Crystal	Symmetry	Theory	Result
Sr₂Ag₃InBi₄	#115	r²SCAN+rVV10	nearest neighbours (Ag–Bi) 2.75 Å; nearest neighbours (In–Bi) 2.99 Å; nearest neighbours (Sr–Ag) 3.74 Å
RbSiS3	P-1	r²SCAN+rVV10	nearest neighbours (Si–S) 2.14 Å; nearest neighbours (S–S) 2.14 Å; nearest neighbours (Rb–S) 3.35 Å
Y₃Mg₅	#65	r²SCAN	nearest neighbours (Y–Mg) 3.17 Å; nearest neighbours (Mg–Mg) 3.23 Å
ThPN3	Cmcm	r²SCAN	nearest neighbours (P–N) 1.60 Å; nearest neighbours (Th–N) 2.39 Å
Sc4Sb2AsP	P2/m	r²SCAN	nearest neighbours (Sc–P) 2.71 Å; nearest neighbours (Sc–As) 2.74 Å; nearest neighbours (Sc–Sb) 2.90 Å
Ag5Se2S	Imm2	r²SCAN	nearest neighbours (Ag–S) 2.50 Å; nearest neighbours (Ag–Se) 2.73 Å
Cs₂LiRuI₆	#164	r²SCAN+rVV10	nearest neighbours (Ru–I) 2.73 Å; nearest neighbours (Li–I) 2.90 Å; nearest neighbours (Cs–I) 4.00 Å
Cs₂Ag₂ZrSe₂S₂	#5	r²SCAN+rVV10	nearest neighbours (Zr–S) 2.42 Å; nearest neighbours (Zr–Se) 2.55 Å; nearest neighbours (Ag–S) 2.58 Å; nearest neighbours (Cs–S) 3.57 Å